Simulation summary

- ordered Al0.25Ga0.75F3 (Im-3m): PBE+D3(BJ) (remark: doubtful: it includes the strain energy of another functional's geometry) enthalpy of mixing ΔH_mix from the Pm-3m end members AlF3 and GaF3 8.702 meV/atom